Mg5HfAu6 (Immm) / r²SCAN / mean atomic volume 18.0 Å³/atom
Ba2Au15Sn2 (R-3m) / r²SCAN / mean atomic volume 21.1 Å³/atom